DFT results

[r2SCAN] chalcopyrite BeSnP2, (101) surface: surface energy = 1.0 J/m²
[r2SCAN] Ca1 H4 Y1 (space group P4/mmm), (101) surface: surface energy = 0.6 J/m²